Calculated properties

formula; space group; system; method; remark; result
triclinic Ga₈SnGeO₁₆; #2; -; r2SCAN meta-GGA; -; hole mass (harmonic mean over directions) 3.252 m_e
orthorhombic Rb₂MnTe₂; #72; -; GGA-PBEsol; -; "hole mass (harmonic mean over directions) 0.659 m_e; largest spin moment on one atom 4.068 μB"
orthorhombic Pb₄Mg₂Se₄TeS; #38; -; RPBE; -; hole mass (harmonic mean over directions) 0.190 m_e
trigonal Ti₂Si₃C₅; #156; P = 8 GPa; GGA-PBEsol; -; hole mass (harmonic mean over directions) 1.502 m_e
cubic Cs₂RbAsBr₆; #225; +1.5% isotropic strain within the (001) plane; LAK; -; hole mass (harmonic mean over directions) 1.239 m_e
orthorhombic Si₂GeO₆; #21; +1% isotropic strain within the (001) plane; r2SCAN meta-GGA; doubtful; hole mass (harmonic mean over directions) 2.791 m_e
orthorhombic Si₂ZrO₆; #71; -; mBJ; doubtful; hole mass (harmonic mean over directions) 2.442 m_e
rhombohedral LaAlO3; R-3c; at 3 GPa; GGA-PBEsol; doubtful; hole mass (harmonic mean over directions) 1.624 m_e